Computed values

[PBEsol] YRh2P2 (space group P4/nmm): average DOS within approximately ±0.2 eV of the Fermi level = 0.476 states/eV per atom